Simulation summary

C7H9N [Fdd2], at 2 GPa; HSE06+D3; calculated bandgap energy 5.2 eV
As2Ba4NPZn2 [Pm], biaxially strained by -0.5% in the (001) plane; SevenNet-l3i5 (machine-learned potential); volume 30 Å³/atom
BaSnHf2O6 [Pmm2]; SevenNet-l3i5 (machine-learned potential); volume 15 Å³/atom
CoPd5 [R32], -3% biaxial strain parallel to (0001), zero out-of-plane strain; GGA-PBEsol; total magnetic moment per atom 0.6 Bohr magnetons per atom
Co4FeV3 [I4/mmm], at 2.5 GPa; GGA-PBEsol; volume 11 Å³/atom
O6TeW [P4/mmm]; PET-OMAD-S (machine-learned potential); Voigt–Reuss–Hill shear modulus 114.3 GPa; isotropic Young's modulus in the Voigt–Reuss–Hill (VRH) scheme 279.2 GPa; maximum zone-centre vibrational frequency of the computational cell 954.6 1/cm; ν_VRH 0.221; longitudinal wave velocity of the polycrystalline aggregate 7.359 km/s; transverse acoustic velocity vT in polycrystalline form 4.403 km/s
ordered HfCuGe0.5Si0.5As [P-4m2]; mBEEF; volume 16 Å³/atom
cubic KO3Ta, biaxially strained by +1% in the (110) plane; GGA-PBEsol; total energy per atom referenced to zero strain 2.934 meV atom⁻¹; average in-plane stress (tensile positive) 3.899 GPa